MACE-MPA-0 (machine-learned potential) predicts that AuCoS2 [P63/mmc, no. 194] has a shear modulus (Hill average) of 30.13 GPa, a Young's modulus (Hill average) of 81.47 GPa, an elastic constant C11 of 108.2 GPa, an elastic constant C12 of 50.80 GPa, an elastic constant C13 of 83.58 GPa and an elastic constant C33 of 284.2 GPa. r2SCAN predicts that ZrIrCuAl [P-43m, no. 215] has a reflectance at 589 nm of 36.33 %, an extinction coefficient at 589 nm of 1.588, a refractive index at 193 nm of 1.649 and an extinction coefficient at 193 nm of 2.553. WC gives SrCaFeGeO6 [P4/nmm, no. 129] (remark: doubtful: it includes the strain energy of another functional's geometry) an energy relative to the F-43m order of -30.00 meV/atom. DD-r2SCANH gives Pb3Sc4O9 [R3, no. 146] a calculated smallest direct gap of 3.685 eV.